Computed values

compound & symmetry & method & energy of formation [eV/atom] & measured \\
\hline
lanthanum sesquisulfide & R$\bar{3}$c, rhombohedral & r2SCAN+rVV10 & -2.44 & La2S3 (phase not stated): formation enthalpy -1205 kJ/mol (298 K) \\